## rhombohedral Pb3Hg2SSe4 [R3m, no. 160]
HSE06 hybrid DFT results
heat of formation: -0.34 eV atom⁻¹